| formula | symmetry | method | remark | ΔH_mix relative to Ta2MoC3 (C2/m) and Ta2NbC3 (C2/m) [meV per atom] |
|---|---|---|---|---|
| Ta4NbMoC6 | Cm | LDA | doubtful: it includes the strain energy of another functional's geometry | -0.692 |